Calculated properties

crystal  functional  εd − EF of surface-layer Rh [eV]
single-crystal rhodium with (110) surface orientation  DFT (PBEsol)  -1.75